Calculated properties

BaPbHf2O6 (space group Imm2) was studied in DFT-HSE06, where its calculated bandgap equals 4.89 eV.